Computed values

Compound  Symmetry  Case  Functional  Remark  Result
CaF2-type NiSi₂  -  silicon-site titanium, 1 out of 16  rev-vdW-DF2  -  DOS near EF (about ±0.4 eV) 0.315 states/eV per atom
B2S2O9  C2  sheet, 2 layers  LDA  -  EA 1.61 eV
Nb₂ZrCr  Cmmm  -  r²SCAN  -  Debye temperature ΘD from the average sound velocity 243.1 K
(311) beta-Mg₂Si surface  -  11.4-Å-thick slab  r²SCAN  -  ionization potential 3.71 eV
pyrite-type GeN2  Pa-3  O substituting for N, 1 in 16  HSE06  -  calculated widest DOS gap near the Fermi level EF 2.082 eV; calculated highest occupied to lowest unoccupied eigenvalue gap 2.082 eV; net μ_spin per cell 1 μB; largest atomic spin magnetic moment 0.559 μB
La₃Rh₂CuIn₃  P31m  neutral indium antisite on the lanthanum site, vs. pure elements, 27 atoms/cell  N12  doubtful: it includes the strain energy of another functional's geometry  ΔEf 1.67 eV
HfPtSi  Pnma  platinum-site zinc, 1 out of 8  r2SCAN+rVV10  doubtful: it includes the strain energy of another functional's geometry  substitution energy E_sub 2.29 eV
CuAuLi₈  I4₁/a  -  OFR2  doubtful: it includes the strain energy of another functional's geometry  formation energy per atom -0.12 eV/atom
BZrN₂Cl  I4̄m2  -  GLLB-SC  -  effective mass of electrons 1.37 m0
Au₆CuAl₂  Fmmm  -  r2SCAN+SOC  -  DOS near EF (about ±0.4 eV) 0.289 states/eV per atom
(100) Mn₄GaAl surface  Cmmm  3.9-Å-thick slab  r²SCAN  -  DOS near EF (about ±0.2 eV) 0.491 states/eV per atom; spin polarisation near the Fermi level -21.20 %; largest atomic spin magnetic moment 3.640 μB
Cs₄KCuO₂Se  P4/mmm  selenium-site iodine, 1 out of 4  r2SCANh  doubtful  net μ_spin per cell 1 μB
(112̄0) CoAg₃Cu₂ surface  P3m1  6.8-Å-thick slab  PBEsol  -  DOS near EF (about ±0.2 eV) 0.590 states/eV per atom; largest atomic spin magnetic moment 1.817 μB
Y₂Cu₈Al₃Ga  P4̄m2  -  r²SCAN  doubtful  k at 589 nm 3.001
Ru₂Co₃  -  film with its surfaces parallel to the (001) planes, ~13 Å slab cut parallel to {110} of the cubic parent structure, with Pd occupying the outermost Ru sites  vdW-DF-C09  -  total magnetic moment per atom 1.01 μ_B/atom
NiSnBi  R-3m  (11-20) surface, 8.5 Å film  HSE06  -  calculated electronic band gap 0.00 eV
TaAt₄  C2/m  astatine-site tellurium (site 3 of 3), 1 out of 24  HSE06+D3(BJ)  -  calculated widest DOS gap near the Fermi level EF 0.434 eV; calculated highest occupied to lowest unoccupied eigenvalue gap 0.000 eV
Ru₂CoNi₂Al₅  P4/mmm  -  r²SCAN  -  V/N 12.3 Å^3/atom
KLaSSe  R3m  -  PET-MAD-S 1.6 (machine-learned potential)  -  G_VRH 22.27 GPa; Hill Young's modulus EH 55.45 GPa; stiffness matrix element C11 75.38 GPa; stiffness matrix element C12 23.82 GPa; stiffness matrix element C13 20.95 GPa; stiffness matrix element C33 50.41 GPa
NbSn₂  Fddd  -  SG4  -  DOS near EF (about ±0.4 eV) 0.522 states/eV per atom
Ir7NiSnGe3  Cm  -  r²SCAN  -  formation energy per atom -0.05 eV/atom
Mn₂FePtNi₄  Cmmm  -  LDA  -  DOS near EF (about ±0.4 eV) 1.180 states/eV per atom; spin polarisation near the Fermi level -4.78 %; largest atomic spin magnetic moment 3.218 μB
SrPd₂Ge₂  I4/mmm  strontium-site barium, 1 out of 5  r²SCAN  -  DOS near EF (about ±0.4 eV) 0.524 states/eV per atom
InAl₄P₃Sb₂  Cm  phosphorus-site arsenic (site 3 of 3), 1 out of 9  DD-r2SCANH  -  calculated widest DOS gap near the Fermi level EF 1.702 eV; calculated highest occupied to lowest unoccupied eigenvalue gap 1.702 eV
YCuS2  P3m1  (11-20) surface, 7.7 Å film  r²SCAN  -  ionization potential 4.58 eV
LaScNiP2  P63mc  (10-10) surface, 6.9 Å film  r²SCAN  -  calculated electronic band gap 0.00 eV
LuScB₂O₆  R3̄  -  r²SCAN  -  largest normal-mode wavenumber at the simulation cell's Brillouin-zone center 1243 cm⁻¹; mixing enthalpy with respect to R3̄c LuBO₃ and R3̄c ScBO₃ -2.126 meV per atom
KRbPt₂F₁₂  R3̄m  -  PBEsol  -  V/N 15.8 Å^3/atom
Na₃BS₃  C2/c  sulfur-site phosphorus (site 2 of 2), 1 out of 12  PBEsol  -  net μ_spin per cell 1 μB; largest atomic spin magnetic moment 0.244 μB
(001) K2NiF4-type Sr₂VO₄ surface  -  18.9-Å-thick slab  PBEsol  -  DOS near EF (about ±0.2 eV) 0.359 states/eV per atom; spin polarisation near the Fermi level 83.80 %
CaPd₄P₂  P4₂/mnm  calcium-site lanthanum, 12.5% La-doped  r2SCAN+SOC  -  DOS near EF (about ±0.4 eV) 0.508 states/eV per atom
(001) Cu₈Sn surface  I4/mmm  5.6-Å-thick slab  HISS  -  DOS near EF (about ±0.2 eV) 0.260 states/eV per atom